{"compound": "O5SrTi2", "space_group": "Cmmm, No. 65", "method": "DFT-r2SCAN", "formation enthalpy [eV per atom]": -3.34}
{"compound": "Nb2O6V", "space_group": "P4_2/mnm, No. 136", "method": "r2SCAN+U", "formation enthalpy [eV per atom]": -2.87}
{"compound": "HfO8Ti3", "space_group": "P-4m2, No. 115", "method": "HSE06+D3", "formation enthalpy [eV per atom]": -3.28}
{"compound": "N5TaTi4", "space_group": "I4/m, No. 87", "method": "DFT-r2SCAN", "formation enthalpy [eV per atom]": -1.79}
{"compound": "As4Ba2CeTh", "space_group": "Imma, No. 74", "method": "r2SCAN+rVV10", "formation enthalpy [eV per atom]": -1.53}
{"compound": "LaSbTeTh", "space_group": "R3m, No. 160", "method": "r2SCAN+rVV10", "formation enthalpy [eV per atom]": -1.43}
{"compound": "Si3B4O12", "space_group": "P1", "method": "r2SCAN+rVV10", "formation enthalpy [eV per atom]": -2.75}
{"compound": "Co4Ge3Sb6Te3", "space_group": "R-3, No. 148", "method": "DFT-r2SCAN", "formation enthalpy [eV per atom]": -0.14}